Simulation summary

Within PBE+D3(BJ), InGaSSe (space group P63mc) is found to have a theoretical band gap of 0.59 eV.
Within DFT-PBE, a (10-10) film of AuSn (about 12 Å thick, with Cd for the outermost Sn) is found to have a work function of 4.00 eV.